First-principles data

Compound  Symmetry  Case  Method  Remark  Result
Si  Fd-3m  cleavage through a sheet of As on Si sites in the (111) plane, 3.9 As per nm² or 1 per 2 primitive cells of the plane, neutral cell, cut between atomic planes 2.36 Å apart  DFT-r2SCAN  on a k-mesh that may miss the band edges  calculated bandgap at a rigid opening displacement of 0.25 Å 0.00 eV; calculated bandgap at a rigid opening displacement of 0.45 Å 0.00 eV; calculated bandgap at a rigid opening displacement of 0.65 Å 0.00 eV; calculated bandgap at a rigid opening displacement of 0.9 Å 0.00 eV; calculated bandgap at a rigid opening displacement of 1.4 Å 0.00 eV; calculated bandgap at a rigid opening displacement of 2.2 Å 0.16 eV
InAs  F-43m  in uniaxial strain normal to (110), lateral lattice held  DFT-r2SCAN  on a coarse k-mesh that may miss the band edges  E_g at the highest stress reached with r2SCAN 0.17 eV
GaN  P6_3mc, no. 186  cleavage along a (10-10) plane doped with Y at Ga sites, hexagonal wurtzite, yttrium sheet concentration 1.51 atoms per nm² or 1 for every 4 primitive 2D cells, uncharged cell, split between atomic planes spaced 1.84 Å, each surface exposing both Ga and N  DFT-r2SCAN  on a k-mesh that may miss the band edges  calculated bandgap at a rigid opening displacement of 0.25 Å 2.14 eV; calculated bandgap at a rigid opening displacement of 0.45 Å 1.94 eV; calculated bandgap at a rigid opening displacement of 0.65 Å 1.72 eV; calculated bandgap at a rigid opening displacement of 0.9 Å 1.46 eV; calculated bandgap at a rigid opening displacement of 1.4 Å 1.04 eV; calculated bandgap at a rigid opening displacement of 2.2 Å 0.72 eV
ZnSe  F-43m, no. 216  (111)[11-2] shear loading, all other σ_ij = 0  DFT-r2SCAN  on a k-mesh that may miss the band edges  calculated band gap at 38.5% shear strain 1.07 eV; calculated band gap at 42% shear strain 0.87 eV; calculated band gap at 45.5% shear strain 0.69 eV; calculated band gap at 49% shear strain 0.52 eV; calculated band gap at 52.5% shear strain 0.34 eV; calculated band gap at 56% shear strain 0.18 eV
SiC  P6_3mc, no. 186  wurtzite-type, sheared along [2-1-10] on (0001) with the remaining stresses relaxed to zero  DFT-r2SCAN  on a coarse k-mesh that may miss the band edges  E_g at the highest stress reached with r2SCAN 0.76 eV
ZrO2  P2_1/c, no. 14  tensile loading ∥ [001], lateral and shear stresses relaxed, baddeleyite structure, a < b < c, monoclinic angle β = 99°  DFT-r2SCAN  on a k-mesh that may miss the band edges; past the peak, where the crystal may have given way  calculated band gap at 8.4% tensile strain 4.39 eV
Ge  Fd-3m, no. 227  cleavage along a (111) plane doped with P at Ge sites, P coverage 1.79 atoms nm⁻² or 1 per 4 primitive 1×1 cells, no net cell charge, cleavage through a 2.46 Å interlayer gap  DFT-r2SCAN  on a k-mesh that may miss the band edges  calculated bandgap at a rigid opening displacement of 0.25 Å 0.00 eV; calculated bandgap at a rigid opening displacement of 0.45 Å 0.00 eV; calculated bandgap at a rigid opening displacement of 0.53 Å 0.00 eV; calculated bandgap at a rigid opening displacement of 0.65 Å 0.00 eV; calculated bandgap at a rigid opening displacement of 0.9 Å 0.00 eV; calculated bandgap at a rigid opening displacement of 1.4 Å 0.00 eV